Calculations on TiCrC2 in R-3m with PBE (remark: doubtful) yield a volume of 9.2 Å³ per atom.